Sc7Ni2Ga [Cmc21] | DFT (r2SCAN) | Fermi velocity 1.14 10⁵ m/s